DFT results

crystal  system  method  remark  band position (harmonic approximation) [1/cm]  harmonic band position after H → D exchange [1/cm]
low-cristobalite SiO2(101) (single-silanol coverage: 4.9 nm⁻²)  band of the Si-O stretch of O bonded to Hf and Si (mixed with the Hf-O stretch of O bonded to Hf and Si; one mode per cell) at the reacting site after the step O-HfCl(OH)2* + H2O → O-Hf(OH)3* + HCl (earlier: HfCl4 binds at O-H and loses Cl as HCl, then H2O replaces the grafted group's Cl with OH, releasing HCl (twice)), simulation cell of 1.6 nm²  r2SCAN+rVV10  such values missed their lab check in r2SCAN+rVV10; the product may have lower forms  1050  1046